Simulation summary

1. gas-phase reaction HN(CH3)2 + cyclo[OSiH2OSiH2OSiH2OSiH2] → CH3N(CH3)SiH2OSiH2OSiH2OSiH2OH, second reactant: a molecular model of a siloxane ring of four Si; surface modeled: silica: ωB97M-V//ωB97X-D3(BJ) (remark: not checked against measurements) enthalpy change of the reaction at 298 K 29.1 kJ/mol, reaction Gibbs free energy (T = 100 °C, p = 1 bar) 87.2 kJ/mol, reaction Gibbs free energy (T = 200 °C, p = 1 bar) 103.2 kJ/mol, reaction Gibbs free energy (T = 300 °C, p = 1 bar) 119.1 kJ/mol, reaction Gibbs free energy (T = 400 °C, p = 1 bar) 134.8 kJ/mol
2. gas-phase reaction AlI → Al + I: optB88-vdW//PBE0-D3(BJ) (remark: not checked against measurements) reaction enthalpy ΔrH at T = 298 K 350.0 kJ/mol
3. gas-phase ligand-exchange reaction RuOF4 + AlCl3 → RuOClF3 + AlCl2F: PW6B95-D3(BJ)//ωB97X-D3(BJ) (remark: not checked against measurements) enthalpy change of the reaction at 298 K -66.6 kJ/mol
4. gas-phase reaction TaHI4 → TaI3 + HI: ωB97M(2)//PBE0-D3(BJ) (remark: not checked against measurements) reaction enthalpy ΔHr at T = 298 K 246.1 kJ/mol
5. gas-phase reaction TaCl3 → TaCl2 + Cl: ωB97M-V//PBE0-D3(BJ) (remark: spin-contaminated; a ground state's spin is unsure) reaction enthalpy ΔrH at T = 298 K 473.0 kJ/mol
6. the gas-phase oxidative addition Rh(Me-amd)(CO) + HCl → RhH(Me-amd)Cl(CO), Me-amd: N,N'-dimethylacetamidinate: ωB97M-V//ωB97X-D3(BJ) (remark: this method missed its lab check on transition metals' reaction enthalpies) enthalpy change of the reaction at 298 K -134.0 kJ/mol, reaction Gibbs free energy (T = 100 °C, p = 1 bar) -79.2 kJ/mol, reaction Gibbs free energy (T = 200 °C, p = 1 bar) -64.2 kJ/mol, reaction Gibbs free energy (T = 300 °C, p = 1 bar) -49.3 kJ/mol, reaction Gibbs free energy (T = 400 °C, p = 1 bar) -34.5 kJ/mol
7. the gas-phase reaction Si(NMe2)3(OEt) → Si(NMe2)3(OH) + C2H4: PBE0-D3(BJ) (remark: not checked against measurements) reaction enthalpy ΔHr at T = 298 K 71.5 kJ/mol, reaction entropy at a temperature of 298 K and a pressure of 1 bar 171 J/(mol K)
8. the gas-phase reaction Al(CH3O)I2 → AlHI2 + HCHO: optB88-vdW//PBE0-D3(BJ) (remark: not checked against measurements) reaction enthalpy ΔrH at T = 298 K 204.1 kJ/mol
9. gas-phase reaction Al(CH3)BrCl → AlBrCl + CH3: RPBE//PBE0-D3(BJ) (remark: not checked against measurements) reaction enthalpy ΔrH at T = 298 K 304.3 kJ/mol
10. gas-phase reaction Sc(MeCp)3 → Sc(MeCp)2 + MeCp: PBE0-D3(BJ) (remark: not checked against measurements) reaction enthalpy ΔrH at T = 298 K 280.1 kJ/mol, entropy change on reaction at a temperature of 298 K and a pressure of 1 bar 211 J/(mol K)
11. gas-phase reaction Zn(N(CH3)2)(C2H5) → Zn(C2H5) + N(CH3)2: optB88-vdW//PBE0-D3(BJ) (remark: not checked against measurements) reaction enthalpy ΔrH at T = 298 K 260.3 kJ/mol
12. the gas-phase silylation Zn(C2H5)2 + SiH4 → Zn(C2H5)(SiH3) + C2H6: r2SCAN-D4//ωB97X-D3(BJ) (remark: not checked against measurements) enthalpy change of the reaction at 298 K -50.8 kJ/mol
13. gas-phase reaction Al(CH2CHCH2)I2 → AlI2 + CH2CHCH2: CCSD(T)//PBE0-D3(BJ) (remark: not checked against measurements; the program warned about an electronic state) reaction enthalpy ΔrH at T = 298 K 267.4 kJ/mol
14. gas-phase reaction Hf(nPr)(NMe2)3 → HfH(NMe2)3 + propene: PBE0-D3(BJ) (remark: not checked against measurements) reaction enthalpy ΔHr at T = 298 K 117.9 kJ/mol, reaction entropy at a temperature of 298 K and a pressure of 1 bar 168 J/(mol K)
15. the gas-phase ligand exchange RuF5 + Al(CH3)3 → Ru(CH3)F4 + Al(CH3)2F: ωB97M-V//ωB97X-D3(BJ) (remark: not checked against measurements) enthalpy change of the reaction at 298 K -300.5 kJ/mol, reaction Gibbs free energy (T = 100 °C, p = 1 bar) -305.0 kJ/mol, reaction Gibbs free energy (T = 200 °C, p = 1 bar) -306.1 kJ/mol, reaction Gibbs free energy (T = 300 °C, p = 1 bar) -307.2 kJ/mol, reaction Gibbs free energy (T = 400 °C, p = 1 bar) -308.2 kJ/mol
16. gas-phase reaction AlH2(tBu) → AlH + isobutane: CCSD(T)//PBE0-D3(BJ) (remark: not checked against measurements) reaction enthalpy ΔHr at T = 298 K 83.0 kJ/mol
17. the gas-phase reaction SiHBr3 → SiHBr2 + Br: PBE0-D3(BJ) (remark: not checked against measurements) reaction enthalpy ΔrH at T = 298 K 368.0 kJ/mol, entropy change on reaction at a temperature of 298 K and a pressure of 1 bar 147 J/(mol K)
18. gas-phase ligand-exchange reaction BCl3 + SiH2I2 → BCl2I + SiH2ClI: ωB97M-V//ωB97X-D3(BJ) (remark: not checked against measurements) enthalpy change of the reaction at 298 K 14.8 kJ/mol, reaction Gibbs free energy (T = 100 °C, p = 1 bar) 8.4 kJ/mol, reaction Gibbs free energy (T = 200 °C, p = 1 bar) 6.6 kJ/mol, reaction Gibbs free energy (T = 300 °C, p = 1 bar) 4.7 kJ/mol, reaction Gibbs free energy (T = 400 °C, p = 1 bar) 2.8 kJ/mol
19. gas-phase reaction Sc(Me-amd)Cp2 → Sc(Me-amd)Cp + Cp, Me-amd: N,N'-dimethylacetamidinate: ωB97M(2)//PBE0-D3(BJ) (remark: not checked against measurements) reaction enthalpy ΔrH at T = 298 K 418.4 kJ/mol
20. the gas-phase reaction MoCp2H2 + NH3 → MoCp2H(NH2) + H2: ωB97M(2)//PBE0-D3(BJ) (remark: not checked against measurements) reaction enthalpy ΔHr at T = 298 K 77.0 kJ/mol
21. gas-phase reaction Ir(hfac)(CO)2 → Ir(CO)2 + hfac, hfac: hexafluoroacetylacetonate: r2SCAN+rVV10//PBE0-D3(BJ) (remark: not checked against measurements; spin-orbit coupling is treated only roughly) reaction enthalpy ΔrH at T = 298 K 467.3 kJ/mol
22. the gas-phase reaction CH3F → CHF + H2: rev-vdW-DF2//PBE0-D3(BJ) (remark: not checked against measurements) reaction enthalpy ΔrH at T = 298 K 379.0 kJ/mol
23. gas-phase reaction cyclo[C(CHCH2)CHCHCHCHCH] → cyclo[C(CHCH)CHCHCHCHCH] + H: PBE0-D3(BJ) (remark: not checked against measurements) reaction enthalpy ΔrH at T = 298 K 449.7 kJ/mol, entropy change on reaction at a temperature of 298 K and a pressure of 1 bar 117 J/(mol K)
24. gas-phase ligand-exchange reaction MoO2F2 + AlI3 → MoO2FI + AlFI2: PW6B95-D3(BJ)//ωB97X-D3(BJ) (remark: not checked against measurements) enthalpy change of the reaction at 298 K -33.8 kJ/mol